Within PBEsol, monoclinic Bi<sub>3</sub>AuO<sub>6</sub> in P2/m, No. 10 is found to have a formation energy per atom of -0.97 eV atom⁻¹. Within MACE-MPA-0 (machine-learned potential), monoclinic GaAlAg<sub>2</sub>GeO<sub>6</sub> in C2, No. 5 is found to have a formation energy per atom of -1.72 eV atom⁻¹.